B3LYP-D4/C-PCM gives the second TS in the neutral hydrolysis of the Si-N linkage of the Si(NH2)2(OH)-NHSiH3 silicon nitride cluster in water (1 further explicit water, in pure water, associative path; at this point: H transfer) a r(Si–N_leaving) of 1.924 angstrom and an imag. freq. (abs. value) of 439 1/cm.
r2SCAN-D4//ωB97X-D3(BJ) gives the gas-phase dissociative ionization e⁻ + TiCl3(hmds) → TiCl3⁺ + hmds + 2 e⁻ (hmds: bis(trimethylsilyl)amido) (remark: not checked against measurements) an Eth (thermochemical, 0 K) of 12.45 eV.
HSE06 on r2SCAN geometries predicts that beryllium on the silicon sublattice at the Si-core Lomer dislocation in SiC [F-43m, no. 216] (Burgers vector 1/2⟨110⟩, line along ⟨110⟩, glide plane (001), core structure: 5/7 ring, one defect per 12.3 Å of line) (remark: the same calculation in r2SCAN missed its lab check in Si; may be much too strong, as the cell's other dislocations add to the shear; the crystal between the cell's cores is strongly sheared) has a segregation energy from the bulk (charge state -1) to the dislocation core (charge state 0), Fermi level at mid-gap, sign chosen so that positive means attraction of 1.63 eV, a defect–dislocation binding energy for q = 0, positive for attraction of 2.50 eV, a defect–dislocation binding energy for q = -1, positive for attraction of 1.49 eV and a defect–dislocation binding energy for q = -2, positive for attraction of 0.86 eV.
DFT (PBEsol) gives the band of the twist of CH2 bonded to C and three Ru (mixed with the wag of CH2 bonded to C and three Ru; one mode per cell) at the reacting site before the step Et* + H* → C2H6 (earlier: C2H6 dissociates at a bond to H) on adsorbate-free Ru(0001) (cell area 1.0 nm²) (remark: not checked against measurements) a per-cell infrared absorption intensity for light polarized normal to the surface of 0.0 km/mol.
r2SCAN+rVV10 gives one Sc atom on free-standing monolayer GaSe with one Se vacancy in the upper face (at the transition state for passing through) an E_def of the sheet of 4.91 eV.
PBEsol ΔSCF on r2SCAN+rVV10 geometries predicts that a P atom (bonded to 3 Cl) of intact adsorbed PCl3 on hydroxylated monoclinic HfO2(-111), with 2.3 terminal OH and 2.3 bridging OH per nm² (coverage 0.76 per nm²) (remark: not checked against measurements; at best metastable, as a reacted form is lower; less sure, as electrons probably drifted into a level that the hole pulls down) has a ΔEB(P 2p3/2) relative to P bound to 3 Cl in PCl3(g) of -1.12 eV.
G0W0@ωB97X-D3(BJ)//ωB97X-D3(BJ) predicts that gaseous CrO2Br2 (name: dibromodioxochromium) (remark: not checked against measurements) has a negative of the energy of occupied level 7 relative to vacuum, counted from the highest, degenerate levels grouped of 13.4 eV, a negative of the energy of occupied level 8 relative to vacuum, counted from the highest, degenerate levels grouped of 14.4 eV, a negative of the energy of occupied level 9 relative to vacuum, counted from the highest, degenerate levels grouped of 15.0 eV, a negative of the energy of occupied level 10 relative to vacuum, counted from the highest, degenerate levels grouped of 15.6 eV, a negative of the energy of occupied level 11 relative to vacuum, counted from the highest, degenerate levels grouped of 15.8 eV and a negative of the energy of occupied level 12 relative to vacuum, counted from the highest, degenerate levels grouped of 24.7 eV.
LAK on r2SCAN geometries gives a Ga atom (bonded to 4 O; 3.55 Å from the defect) at interstitial H (charge -1; as H on metal; nearest metals Ga at 1.7 Å, Zn at 1.7 Å, Ga at 3.0 Å, Ga at 3.1 Å and Ga at 3.2 Å) in amorphous Ga-Zn-O with Ga:Zn = 5:1 (remark: such values missed their lab check; a learned potential made the glass; usually not the lowest form at this charge; includes a lasting rearrangement of the glass) a gallium-71 quadrupolar coupling C_Q of -17.1 MHz.
DFT (r2SCAN) gives a Zn atom (bonded to 4 O; 3.01 Å from the defect) at interstitial H (charge -1; as H on metal; nearest metals In at 1.8 Å, In at 1.9 Å, Zn at 2.7 Å, Zn at 3.0 Å and In at 3.2 Å) in amorphous phase of In-Ga-Zn-O with 2:1:1 cation stoichiometry (remark: such values missed their lab check; a learned potential made the glass; usually not the lowest form at this charge) a zinc-67 quadrupolar coupling C_Q of 22.8 MHz and a ηQ of 0.53.
r2SCAN-D4/SMD//B3LYP-D4 predicts that the aqueous cleavage of the Si-Si bond of SiH2(NH2)-SiH3 (a cluster model of silicon-rich nitride) by F⁻ (associative pathway, 3 additional explicit waters, etchant concentration 1 mol/L) (remark: this method missed its lab check) has an overall free-energy barrier ΔG‡ (25 °C, largest climb from the reactants or any earlier minimum) of 61.2 kJ/mol and a log10 of the pseudo-first-order Eyring rate constant per bond in s⁻¹ at 25 °C and 1 mol/L etchant of 2.1.
r2SCAN-D4//ωB97X-D3(BJ) predicts that the gas-phase reaction of CuCl with GeH4 giving the oxidative-addition product CuH(GeH3)Cl (remark: the same calculation in ωB97M-V missed its lab check on transition metals' reaction enthalpies; a species has a lower, rearranged form; a species is a high-lying triplet, not what would really form) has a ΔHr(T = 298 K) of 109.2 kJ/mol.
PBEsol ΔSCF on r2SCAN+rVV10 geometries predicts that a C atom (in C2H3O2; bonded to 3 H and C) of the adsorbed product of the step OH* + AcOH → OAc* + H2O on hydroxylated h-La2O3(0001) with 10.0 OH nm⁻² (surface coverage 0.83 nm⁻²) (remark: its lab check passed, but had no case like this; one of several forms of this termination; the surface is metastable, as it has a lower form; the product may have lower forms; a little less sure, as it converged slowly) has a C 1s BE (vs. E_vac of the adsorbate-free surface, one-point calibration to experiment) of 289.68 eV.